Calculated properties

Crystal  System  Method  O···O distance in the TS, breaking bond [angstrom]  ν_imag of the transition state (magnitude, slab frozen) [1/cm]  net charge on the adsorbate at the saddle point (Bader partitioning) [e]  E_ZPE(TS) − E_ZPE(IS) [eV]
O2_ads → 2 O_ads on Rh(111) (CO precoverage = 9.9 nm⁻²)  1.01 nm² cell  rev-vdW-DF2  1.71  395  -0.85  -0.03